rhombohedral Cd2SSe (space group R3m, No. 160), (11-20)-oriented surface, 4.2 Å film by PBEsol -> average nearest-neighbor distance 2.484 angstrom, distance between the top and bottom atomic planes of the slab 2.717 angstrom, shortest interatomic distance 2.450 angstrom
cubic Al4As3P (space group P-43m, No. 215), neutral H_i, 32-atom cell, from the pure elements by r2SCAN -> ΔEf 2.12 eV
zincblende gallium monoarsenide (space group F-43m, No. 216) by PBEsol -> longitudinal sound speed in the polycrystalline material 4.924 km s⁻¹, shear sound speed (polycrystalline) 2.829 km s⁻¹, Debye temperature from elastic constants 328.8 K [experimental value: longitudinal speed of sound 5.2 km/s (cubic), transverse speed of sound 3.35 km/s (300 K), Debye temperature 346 K (zincblende, from elastic constants)]
marcasite ferrous disulfide (space group Pnnm, No. 58), (0 1 0)-oriented surface, 8.1 Å film by HSE06 (remark: doubtful) -> electron affinity (EA) 4.50 eV
tetragonal BaNi2PAs (space group I4mm, No. 107), (1 0 0)-oriented surface, 5.9 Å film by PBEsol -> calculated E_gap 0.00 eV
monoclinic Pd3Ni (space group C2/c, No. 15), (0 0 1)-oriented surface, 6.6 Å film by PBEsol -> specific surface energy 1.75 J m⁻²
InAl2N3 (space group Cm), neutral N vacancy (site 5 of 6), 36-atom cell, from the pure elements by PBE -> ΔEf 4.12 eV
1T-HfS2 (space group P-3m1), sheet, 2 layers by LDA -> ionisation energy 6.60 eV